Q: What does a fit to the RPA's screening (on r2SCAN's bands) give for K$_2$TlCl$_3$ (No. 71)?
A: The inverse range of the screening is 1.21 Å⁻¹.

Task: estimate the a fit to the RPA's screening (on r2SCAN's bands) result for LuCl3 (R-3).
Answer: inverse range of the screening 1.27 Å⁻¹

Task: estimate the a fit to the RPA's screening (on r2SCAN's bands) result for K4MgTe3O12 (R-3m).
Answer: inverse range of the screening 1.37 Å⁻¹

Q: What does a fit to the RPA's screening (on r2SCAN's bands) give for Cs$_2$PoI$_6$ (No. 225)?
A: The inverse range of the screening is 1.10 Å⁻¹.

Task: estimate the a fit to the RPA's screening (on r2SCAN's bands) result for Ge$_2$SeS (No. 160).
Answer: inverse range of the screening 1.25 Å⁻¹

Q: What does a fit to the RPA's screening (on r2SCAN's bands) give for ZnAl$_2$S$_4$ (No. 82)?
A: The inverse range of the screening is 1.26 Å⁻¹.

Q: What does a fit to the RPA's screening (on r2SCAN's bands) give for KBrF6 (F-43m)?
A: The inverse range of the screening is 1.29 Å⁻¹.

Q: What does a fit to the RPA's screening (on r2SCAN's bands) give for Na2Tl2SI2 (I4/mmm)?
A: The inverse range of the screening is 1.09 Å⁻¹.

Q: What does a fit to the RPA's screening (on r2SCAN's bands) give for K$_2$CuP (No. 63)?
A: The inverse range of the screening is 1.17 Å⁻¹.

Q: What does a fit to the RPA's screening (on r2SCAN's bands) give for CdZnS2 (Pmc21)?
A: The inverse range of the screening is 1.25 Å⁻¹.

Task: estimate the a fit to the RPA's screening (on r2SCAN's bands) result for Mg$_3$TeS$_2$ (No. 36).
Answer: inverse range of the screening 1.15 Å⁻¹

Q: What does a fit to the RPA's screening (on r2SCAN's bands) give for BeSiO$_3$ (No. 72)?
A: The inverse range of the screening is 1.42 Å⁻¹.

Q: What does a fit to the RPA's screening (on r2SCAN's bands) give for Rb$_2$K$_2$BeAs$_2$ (No. 166)?
A: The inverse range of the screening is 1.06 Å⁻¹.

Q: What does a fit to the RPA's screening (on r2SCAN's bands) give for Rb$_2$SbBrCl$_4$ (No. 1)?
A: The inverse range of the screening is 1.22 Å⁻¹.

Q: What does a fit to the RPA's screening (on r2SCAN's bands) give for Hg$_2$CdS$_3$ (No. 5)?
A: The inverse range of the screening is 1.26 Å⁻¹.

Q: What does a fit to the RPA's screening (on r2SCAN's bands) give for Li2SrCaH6 (Fm-3m)?
A: The inverse range of the screening is 1.25 Å⁻¹.

Task: estimate the a fit to the RPA's screening (on r2SCAN's bands) result for SrCaHf$_2$O$_6$ (No. 146).
Answer: inverse range of the screening 1.44 Å⁻¹

Q: What does a fit to the RPA's screening (on r2SCAN's bands) give for MgCdS$_2$ (No. 216)?
A: The inverse range of the screening is 1.20 Å⁻¹.

Q: What does a fit to the RPA's screening (on r2SCAN's bands) give for Na$_4$TeO$_5$ (No. 79)?
A: The inverse range of the screening is 1.35 Å⁻¹.

Task: estimate the a fit to the RPA's screening (on r2SCAN's bands) result for In$_2$Po$_2$Te (No. 44).
Answer: inverse range of the screening 1.11 Å⁻¹

Q: What does a fit to the RPA's screening (on r2SCAN's bands) give for (NH$_4$)$_2$(I$_2$)I$_2$ (No. 12)?
A: The inverse range of the screening is 1.07 Å⁻¹.

Q: What does a fit to the RPA's screening (on r2SCAN's bands) give for NaGe2Cl5 (C2)?
A: The inverse range of the screening is 1.22 Å⁻¹.

Q: What does a fit to the RPA's screening (on r2SCAN's bands) give for MgCdBe2Te4 (I-4)?
A: The inverse range of the screening is 1.16 Å⁻¹.

Task: estimate the a fit to the RPA's screening (on r2SCAN's bands) result for Ba3Se2Cl2 (R-3m).
Answer: inverse range of the screening 1.19 Å⁻¹